First-principles data

GdZnSbO in P4/nmm
functional: r2SCAN
G-modulus: 31 GPa
Young's modulus: 81 GPa

cubic TaC(100)/CrB-type NiB(010) stack
functional: r2SCAN+rVV10
interfacial work of separation: 1.90 J/m^2
closest atomic contact across the interface: 1.88 Å
ΔΦ (TaC relative to NiB): -1.61 eV

tetragonal TaAs(103)/cubic CaS(100) stack, coincidence cell 2
functional: r2SCAN+rVV10
remark: this method failed a lab check: work of separation
interfacial work of separation: 0.487 J/m^2

zircon-type HfSiO4(110)/cubic BaSnO3(100) stack
functional: r2SCAN+rVV10
interfacial work of separation: 1.09 J/m^2
closest atomic contact across the interface: 2.00 Å
dipole potential step across the interface: 1.63 eV

monoclinic ScTaO4(110)/cubic LiCl(100) stack
functional: r2SCAN+rVV10
interfacial work of separation: 0.627 J/m^2
closest atomic contact across the interface: 1.90 Å
dipole potential step across the interface: -0.709 eV

TiN(001) on an Al2O3(0001) (corundum structure) substrate
functional: r2SCAN+rVV10 with HSE06 band edges
Schottky barrier Φ_n: 3.03 eV

In(001) contact to 1L-PdSe2
functional: r2SCAN+rVV10
remark: the sheet didn't stay whole
rigid work of separation: 0.696 J/m^2
interlayer distance: 2.59 Å
work function Φ of the contact: 4.05 eV
vacuum level with the sheet relative to that without it: 0.519 eV

cubic ZnSe(100) contacted by cubic Fe(100), coincidence cell 2
functional: r2SCAN+rVV10 with HSE06 band edges
remark: this method failed a lab check: a barrier's change between two metals on one substrate
Schottky barrier Φ_n: 1.12 eV
Schottky barrier Φ_p: 1.22 eV
experimental value: Fe on ZnSe: Schottky barrier for electrons = 1.11 eV (300 K, n-type; average where reported values spread)